At the HSE06, on the structure from r²SCAN level, lithium metaborate (LiBO2) (Cmc21) shows an ε∞ (HSE06) of 2.40. At the HSE06, on the structure from r²SCAN+rVV10 level, α-Bi2O2(SeO3) shows an ε∞ (HSE06) of 4.53.